Calculated properties

Calculations on the polar o-phase of ZrO2 (Pca2₁) ((101) film at -3% in-plane biaxial strain, single-domain switching, polar and nonpolar (spacer) layers trading places) with HSE06 on r2SCAN+rVV10 geometries yield a calculated band gap Eg (at the transition state) of 5.75 eV.

Calculations on gaseous ZnMe(NEt2) (name: (diethylamido)(methyl)zinc) with G0W0@ωB97X-D3(BJ)//ωB97X-D3(BJ) (remark: not checked against measurements) yield an IE of occupied level 2, numbered from the top with degenerate levels merged of 10.1 eV, an IE of occupied level 3, numbered from the top with degenerate levels merged of 11.4 eV, an IE of occupied level 4, numbered from the top with degenerate levels merged of 12.0 eV, an IE of occupied level 5, numbered from the top with degenerate levels merged of 12.2 eV, an IE of occupied level 6, numbered from the top with degenerate levels merged of 13.1 eV and an IE of occupied level 7, numbered from the top with degenerate levels merged of 13.6 eV.

With DFT-HSE06, we obtain for interstitial H near the Al2O3/GaAs(001) interface, the GaAs being As-terminated (2.4 Å into the GaAs from interface 2, the lower As-terminated (001) face of GaAs against Al2O3, bonded to 1 As at charge +1, bonded to 1 Ga at charge -1, Fermi level at the VBM of GaAs, against H2 molecules) (remark: one site in one model; not checked against measurements) an E^f (q = 0) of 1.90 eV.

Calculations on interstitial O in amorphous In-Zn oxide (In:Zn = 1:1) (Fermi level at the conduction band minimum, against ½O2) with DD-PBE0 (remark: a learned potential made the glass; not checked against measurements, and a related check on crystals missed) yield a formation energy standard deviation among defect sites, charge 0 of 0.13 eV.

With HSE06-D3(BJ)//r2SCAN+rVV10, we obtain for the reaction Sb(CH3)3(g) → Sb(CH3)2* + CH3* (dissociative adsorption) at neighbouring atoms of two dimers in one row (bare Si and bare Si) on 2×1-reconstructed Si(001), otherwise H-terminated (surface supercell of 2.36 nm²) (remark: not checked against measurements) a ΔE_ads before reaction (negative if bound) of -1.75 eV and a reaction energy with the separated reactants as the zero of energy, to the product of -3.27 eV.

Calculations on H interstitial close to the Si(001)/Al2O3 interface (0.5 Å into the amorphous Al2O3 from interface 1, the upper (001) face of Si against Al2O3, bonded to 1 O at charge +1, bonded to 1 Al at charge -1, Fermi level at the VBM of Si, against H2 molecules) with HISS (remark: one site in one model; not checked against measurements) yield an E^f (q = -1) of 1.88 eV.

With LAK on r2SCAN geometries, we obtain for an O atom (bonded to 1 In and 2 Ga; 2.70 Å from the defect) at an O vacancy holding two H (charge +2; as one H on metal and a hydroxyl; the missing O was bonded to 3 Ga and 1 Zn; nearest metals Ga at 1.8 Å, Ga at 2.0 Å, Ga at 2.4 Å, Zn at 2.7 Å and Ga at 3.5 Å) in amorphous In-Ga-Zn-O (In:Ga:Zn = 1:4:1) (remark: such values missed their lab check; a learned potential made the glass) a ¹⁷O quadrupolar coupling constant C_Q of 4.87 MHz.

Calculations on a free-standing (101) slab of tetragonal (P42/nmc) HfO2 with 6 cation layers (indexed on a 3.6 × 3.6 × 5.2 Å cell, with 2 H2O taken up on each face, doped with 1 La for Hf and 1 interstitial H per 45 Å² cell, dopants in the outermost cation layer at the face with the lower vacuum level before doping) with one-shot HSE06 on r2SCAN+rVV10 orbitals and geometries (remark: not checked against measurements; includes the doped film's leaving its phase; sensitive to the arrangement of H; the k-mesh can miss a band edge) yield a vacuum level minus VBM at the face whose vacuum level was higher before doping of 7.72 eV, an IP at the lower-vacuum-level face (pre-doping) of 5.12 eV, an electron affinity at the face with the higher pre-doping vacuum level of 3.54 eV, an electron affinity of the surface that had the lower vacuum level before doping of 0.93 eV and a calculated band gap Eg (counting any surface states) of 4.19 eV.

With rev-vdW-DF2, we obtain for CH2N(CH)CH2CH2N/CoSi2(110) with mixed Co/Si termination a net adsorbate charge (Bader partitioning of the electron density) of -2.70 e, a ΔΦ (after minus before adsorption) at one adsorbate per 1.21 nm² of -0.93 eV and a wavenumber of the stiffest harmonic adsorbate mode of 3039 cm⁻¹.

Calculations on Ge on Si's site next to interstitial Na in alpha-quartz SiO2 (space group P3221) (net spin 1 μB at charge 0 and 0 μB at charge -1, in a metastable form at charge 0) with DFT-HSE06 (remark: it has rearranged away from the named sites; one charge is never the lowest (negative U); from an extrapolated curve; such barriers missed their lab check, and real ones can be far lower) yield a classical barrier for hole capture at charge state -1 (configuration-coordinate diagram) of 1.76 eV.

Calculations on Pt on Mo's site in Mo3Al (space group Pm-3n) with DFT-r2SCAN yield a q_Bader(Pt) of -1.93 e, a μ(Pt) of 0 Bohr magnetons, a relaxation volume of 0.8 Å³, a shortest Pt-Mo interatomic distance of 2.57 angstrom and a shortest Pt-Al interatomic distance of 2.74 angstrom.

Calculations on SiC (space group P63mc) (6H polytype, in shear on (0001) along [1-100], other stresses relaxed) with RPBE (remark: the same calculation in r2SCAN missed its lab check; the crystal gives way abruptly) yield an ideal shear strength (ISS) taken as the first peak in true stress of 28.4 GPa.

Calculations on the gas-phase silylation Ti(N(CH3)2)2Cl2 + Si2H6 → Ti(N(CH3)2)2(SiH3)Cl + SiH3Cl with ωB97X-D3(BJ) yield a ΔS‡ (298 K, 1 bar, singlet path, vs. separated reactants) of -207.2 J/(mol K) and a ZPE correction to the singlet barrier height measured from the isolated reactants of 12.4 kJ/mol.

With DFT-r2SCAN, we obtain for an O atom (bonded to 2 In and 1 Zn; to 2 In, 1 Ga and 1 Zn without the defect; 2.24 Å from the defect) at an O vacancy (charge +2; the missing O was bonded to 2 In and 2 Zn; nearest metals In at 1.8 Å, Zn at 2.0 Å, Zn at 2.3 Å, In at 3.0 Å and Ga at 3.3 Å) in amorphous In-Ga-Zn-O (In:Ga:Zn = 2:3:1) (remark: such values missed their lab check; a learned potential made the glass) a ¹⁷O quadrupolar coupling constant C_Q of 5.65 MHz and a quadrupolar asymmetry parameter ηQ of 0.24.

With r2SCAN-D4//ωB97X-D3(BJ), we obtain for the gas-phase oxidative addition Ir(hfac)(CO)2 + N2H4 → Ir(hfac)(NH2)2(CO)2 (hfac: hexafluoroacetylacetonate) (remark: the same calculation in ωB97M-V missed its lab check on transition metals' reaction enthalpies) an enthalpy of reaction at 298 K of -53.2 kJ/mol.

Calculations on the ligand transfer F* + SiBr4 → Br* + SiFBr3, which hands Br to a top Mg atom (originally bonded to 5 F) on MgF2(110) (1.58 nm² cell) with RPBE//r2SCAN+rVV10 (remark: not checked against measurements) yield an adsorption energy of the reactant in the initial state, negative when bound of 0.25 eV and a reaction energy with products still adsorbed, relative to the separated reactants of 0.82 eV.